Simulation summary

crystal; space group; method; result
KNi2AlO6; R-3; HSE06; "bulk modulus in HSE06 77 GPa; shear modulus in HSE06 42 GPa; Young's modulus in HSE06 106 GPa"
Br4 Ge1 Mg2 Te1; P3m1; r²SCAN+rVV10; net moment 0.00 μB/atom